At the MACE-MPA-0 (machine-learned potential) level, orthorhombic Co3La2 (Cmce, no. 64) (uniaxial [100] strain of +3%, laterally clamped) shows a ΔE vs. the undeformed cell of 5.077 meV atom⁻¹ and a uniaxial stress (tension positive) of 2.703 GPa.
At the SevenNet-l3i5 (machine-learned potential) level, Ge7Si5 (P3m1) shows a bulk modulus of 69 GPa.
According to PBE+D3(BJ), MoReS4 (P-6m2) (at 1 GPa) has a volume change of -1.854 %.
According to GGA-PBE, orthorhombic MoGeSi (Cmmm, no. 65) (-2.4% uniaxial deformation along [001]) has an atomic volume of 14.2 Å^3/atom.
According to PET-OMat-S (machine-learned potential), tetragonal Nb2CaBaO6 (P4/mmm, no. 123) (+1.5% biaxial strain parallel to (110)) has a ΔE vs. the undeformed cell of 4.874 meV atom⁻¹ and an avg. in-plane stress (+ = tension) of 3.748 GPa.
According to GGA-PBEsol, tetragonal Cd5Se2Te3 (I-4m2, no. 119) has a lowest zone-center optical phonon frequency (negative if imaginary) of 26.87 cm-1.
At the GGA-PBE level, L12 InPt3 shows a bulk modulus of 197 GPa.
According to GGA-PBEsol, tetragonal LiBrF (I4/mmm, no. 139) (remark: doubtful) has a ⟨ε∞⟩ of 3.340 and a static refractive index n(0) averaged over directions of 1.827.